Simulation summary

Formula & System & Theory & Remark & Result \\
\hline
wurtzite zinc monoxide & Ga substitutional on Zn (Ga_Zn), Δμ_i = 0 for all elements, relative to the elemental phases & rev-vdW-DF2 with HSE06 band edges & not checked against measurements & formation energy with Fermi level in mid gap -1.79 eV; most stable charge with Fermi level in mid gap 1 e \\
clean anatase TiO₂(101) & Cl atom (bonded to Mo) of intact adsorbed MoO2Cl2, surface concentration Γ = 0.86 nm⁻² & r2SCAN on r2SCAN+rVV10 geometries & partly dissociated, with a bond stretched by over 18% & Bader charge of Cl (ground state) -0.45 e; Bader charge of Cl (with the core hole, counting its charge) 0.14 e; adsorbate's gain of Bader electrons with the core hole (which overstates the charge transfer) 0.27 \\
amorphous HfO₂ surface bearing 6.7 OH groups per nm² & reaction C3H9Si* + H2O → C3H10OSi + H* at a full inhibitor layer of hexamethyldisilazane (bound by SiMe3(NHSiMe3) + H* → SiC3H9* + SiC3H11N; 2.5 per nm²), 10 Pa gas pressure, 1.19 nm² cell & transition-state theory on optB88-vdW//r2SCAN+rVV10 & r2SCAN+rVV10 missed its lab check on layers' densities and losses; one patch of a glass that a learned potential made; with estimated vibrations & log10 of the rate constant of the reaction from the adsorbed state in s⁻¹ (250 °C) -7.5 \\
deposition of TiSi₂(s) from TiI₄(g) and 8 SiH₃Cl(g), releasing 4 SiCl₂(g), 2 SiI₂(g) and 12 H₂(g) & - & r2SCAN+rVV10//rev-vdW-DF2 & this method missed its lab check, putting depositions too far uphill & electronic reaction energy 9.76 eV; reaction free energy with each gas at 1 bar (200 °C) 3.87 eV; reaction free energy with each gas at 1 bar (300 °C) 2.78 eV; reaction free energy with each gas at 1 bar (400 °C) 1.68 eV \\